With HSE, we obtain for Ba$_{2}$Zr$_{3}$WF$_{20}$ (P1) a calculated energy gap of 3.4 eV.